Computed values

[vdW-DF2] Ru5Rh intermetallic (space group Cm), (010) surface plane, 8.1 Å slab (remark: doubtful: it includes the strain energy of another functional's geometry): surface energy σ = 2.62 J m⁻²
[mBEEF] NbNiSn (space group F-43m), (110) surface, 8.4 Å film (remark: doubtful: it includes the strain energy of another functional's geometry): surface energy σ = 1.51 J m⁻²